With linear response in r2SCAN, we obtain for TiMo₂C₂ in R-3m, no. 166 (spin-orbit: if heavy) an EPC constant λ of 0.86.
Calculations on NaZn₉Ga₂ in I4₁/amd, no. 141 with linear response in r2SCAN yield an EPC constant λ of 0.50.